Calculated properties

Crystal; Space group; Case; Functional; Remark; Result; expt.
TiTaCoAl5; P4/mmm; -; r2SCAN+rVV10; not the ground state; "density of states within about 0.2 eV of the Fermi level 0.484 states/eV per atom; spin polarisation near the Fermi level -23.94 %; largest spin moment on one atom 2.111 μB"; -
Zr5Co; P4/mmm; -; LDA; -; density of states within about 0.2 eV of the Fermi level 1.142 states/eV per atom; -
TiAl3-type VPt3; -; +2% biaxial strain in the (100) plane; LDA; -; "density of states within about 0.2 eV of the Fermi level 1.004 states/eV per atom; mean Fermi velocity 2.984 10⁵ m/s; spin polarisation near the Fermi level 18.33 %; largest spin moment on one atom 0.408 μB"; unstrained VPt3 (phase not stated): ordered moment 1 μB (for V, 1.7 K, atomically ordered)
NbZnI4; C2/m; on the lattice of NbCdI4; rev-vdW-DF2; -; density of states within about 0.2 eV of the Fermi level 0.757 states/eV per atom; -
NbCoGa2; P4/mmm; -3% uniaxial strain along [100], other dimensions held; SCAN+rVV10; -; "density of states within about 0.2 eV of the Fermi level 0.380 states/eV per atom; mean Fermi velocity 5.044 10⁵ m/s; spin polarisation near the Fermi level -1.53 %; largest spin moment on one atom 0.813 μB"; -
L12 VRh3; -; -; AM05; -; "density of states within about 0.2 eV of the Fermi level 0.586 states/eV per atom; mean Fermi velocity 4.862 10⁵ m/s"; -
ZrV4Hf; F-43m; on the lattice of ZrV4W; GAM; -; density of states within about 0.2 eV of the Fermi level 2.250 states/eV per atom; -
Mo6RhNi; Pm-3; -; MS1; -; density of states within about 0.2 eV of the Fermi level 1.189 states/eV per atom; -
Hf2Ta2C3; I4/mmm; -; AM05; -; density of states within about 0.2 eV of the Fermi level 0.554 states/eV per atom; -
Ta2MoCr; Fm-3m; -; PBEsol; -; "density of states within about 0.2 eV of the Fermi level 0.819 states/eV per atom; mean Fermi velocity 5.699 10⁵ m/s; shear modulus (Hill average) 75.92 GPa; Young's modulus (Hill average) 206.0 GPa; elastic constant C11 390.3 GPa; elastic constant C12 163.9 GPa"; -
Cd2Fe3Si; R-3m; +0.8% biaxial strain in the (0001) plane; HSE06; -; "density of states within about 0.2 eV of the Fermi level 0.264 states/eV per atom; spin polarisation near the Fermi level -46.64 %; largest spin moment on one atom 3.008 μB; energy relative to the unstrained cell 1.395 meV/atom; mean in-plane stress, positive in tension 1.805 GPa"; -
WNbO4; Imm2; -; SOGGA; -; density of states within about 0.2 eV of the Fermi level 0.364 states/eV per atom; -
BaNi2P2; I4/mmm; -; r²SCAN; -; density of states within about 0.2 eV of the Fermi level 0.678 states/eV per atom; -
RuCu; Pmma; -; HSE12; doubtful; "density of states within about 0.2 eV of the Fermi level 0.401 states/eV per atom; mean Fermi velocity 5.928 10⁵ m/s"; -
BaCuGa; P-6m2; on the lattice of BaPdGa; PBEsol; -; "density of states within about 0.2 eV of the Fermi level 0.902 states/eV per atom; mean Fermi velocity 3.729 10⁵ m/s; Drude plasma energy (along c) 4.268 eV; resistivity times mean free path, ρλ (mean over directions) 14.10 10⁻¹⁶ Ω m²; resistivity times mean free path, ρλ (in the basal plane) 16.61 10⁻¹⁶ Ω m²; resistivity times mean free path, ρλ (along c) 10.82 10⁻¹⁶ Ω m²"; -
Ag2CdVTe4; I-42m; -; HSE06; -; "density of states within about 0.2 eV of the Fermi level 0.288 states/eV per atom; spin polarisation near the Fermi level 61.92 %; largest spin moment on one atom 2.009 μB"; -
TaNbCN; Pmma; -; PBEsol; -; "density of states within about 0.2 eV of the Fermi level 0.438 states/eV per atom; shear modulus (Hill average) 167.6 GPa; Young's modulus (Hill average) 431.4 GPa; Poisson's ratio (Hill average) 0.287; longitudinal speed of sound in a polycrystal 6.936 km/s; transverse speed of sound in a polycrystal 3.789 km/s"; -
NbWAu8; Cmmm; -; HSE06; -; density of states within about 0.2 eV of the Fermi level 0.357 states/eV per atom; -
K; Im-3m; -1% biaxial strain in the (001) plane; LDA; -; "density of states within about 0.2 eV of the Fermi level 0.664 states/eV per atom; mean Fermi velocity 8.612 10⁵ m/s; Drude plasma energy (mean over directions) 4.703 eV; Drude plasma energy (in the basal plane) 4.705 eV; Drude plasma energy (along c) 4.698 eV; resistivity times mean free path, ρλ (mean over directions) 19.06 10⁻¹⁶ Ω m²"; unstrained K (Im-3m): plasma energy 3.9 eV, plasma energy 3.84 eV (300 K, extrapolated from infrared, Drude fit from infrared)
HfSeTe; P3m1; -; LDA; -; "density of states within about 0.2 eV of the Fermi level 0.267 states/eV per atom; mean Fermi velocity 4.650 10⁵ m/s"; -
Pt6AuAs; Fm-3m; -; HISS; -; density of states within about 0.2 eV of the Fermi level 0.615 states/eV per atom; -
Zr4PdAu; I422; on the lattice of Zr4PdCu; PBEsol; -; density of states within about 0.2 eV of the Fermi level 0.981 states/eV per atom; -
Sc3S2; R-3m; -1.2% uniaxial strain along [0001]; HISS; -; density of states within about 0.2 eV of the Fermi level 0.534 states/eV per atom; -
FePd2Cu; P4/mmm; -; TM; -; "density of states within about 0.2 eV of the Fermi level 0.613 states/eV per atom; mean Fermi velocity 4.783 10⁵ m/s; spin polarisation near the Fermi level -50.02 %; largest spin moment on one atom 3.045 μB"; -